Calculated properties

PET-OMat-S (machine-learned potential) run on tetragonal Sr4Ag (I4/m, No. 87) (remark: without LO-TO splitting) finished: maximum zone-center phonon frequency (no LO-TO splitting) = 103 cm⁻¹
GGA-PBEsol run on monoclinic VIr8Ni2 (C2/m, No. 12) (remark: without LO-TO splitting) finished: maximum zone-center phonon frequency (no LO-TO splitting) = 245 cm⁻¹